DFT results

Crystal & Symmetry & Case & Functional & Result & experimental value \\
\hline
orthorhombic perovskite strontium stannate & Pnma, orthorhombic & - & GGA-PBE & density 6.15 g cm⁻³; formation energy ΔE$_{cp}$ relative to the most competing phases -10 meV per atom; cohesive energy 5.03 eV atom⁻¹ & density 6.434 g/cm³ (perovskite, from unit-cell volume) \\
tetragonal Re$_{2}$SiAs$_{2}$ & P-4c2, tetragonal & - & HSE & calculated E$_{g}$ 0.88 eV & - \\
Mn2O(SO4) & I41/amd & u: 6.5, double counting: following, kelvin: 600 & PBEsol+DMFT at 600 K with U = 6.5 eV & smaller of the magnetic-ion shares of the valence and conduction band edge states in DMFT, taken as 0 when no gap exists or a wide band sets it 0.0 % & - \\
rhombohedral La$_{2}$ZnCoO$_{6}$ & R-3, rhombohedral & - & r2SCAN+U & calculated minimum direct band gap 1.61 eV & - \\